Cr3Si-type Nb$_3$Sb, +2.4% biaxial strain in the (110) plane, other dimensions held | r2SCAN+SOC | mean density of states in a window of roughly ±0.2 eV centred on E$_F$ 0.543 states/eV per atom | E$_{strained}$ − E$_{unstrained}$ 25.22 meV per atom | average in-plane normal stress (+ tensile, − compressive) 8.662 GPa
hexagonal GaCu$_2$Ti [P6$_3$/mmc, hexagonal] | rev-vdW-DF2 | mean density of states in a window of roughly ±0.2 eV centred on E$_F$ 0.499 states/eV per atom